{"formula": "AgPt8", "sg": "I4/mmm", "xc": "r2SCAN", "cell volume per atom [Å^3/atom]": 15.4}
{"formula": "BiCsN", "sg": "C2/m", "case": "(010)-plane biaxial strain: +2%, cell clamped out of plane", "xc": "PBEsol", "density of states within about 0.2 eV of the Fermi energy [states/eV per atom]": 0.574, "E_strained − E_unstrained [meV per atom]": 2.361, "direction-averaged in-plane stress σ_ip (positive for tension) [GPa]": 0.486}
{"formula": "PtCoSi4", "sg": "R-3m", "xc": "PBEsol+DMFT", "highest long-lived on-site d-electron moment in the paramagnetic (PM) phase [μ_B]": 0.024, "largest instantaneous d-shell magnetic moment [μ_B]": 1.282, "quasiparticle mass enhancement": 1.041}
{"formula": "Ag2SiTeO6", "sg": "R3", "xc": "r2SCAN", "E_f [eV per atom]": -1.32}